First-principles data

Task: estimate the DFT (PBEsol) result for Ru6Cd5P in Immm.
Answer: energy of formation 0.24 eV per atom

Q: What does revTPSS give for Ti4AuAsO2 in P-6m2 (remark: doubtful: it includes the strain energy of another functional's geometry)?
A: The energy of formation is -1.54 eV per atom.

Task: estimate the MS-PBEl result for CrIr5 in Cmmm (spins parallel).
Answer: volume 13.6 Å³ per atom

Q: What does hybrid DFT (HSE06) give for KCN5O2 in P21/c?
A: The calculated smallest direct gap is 4.293 eV.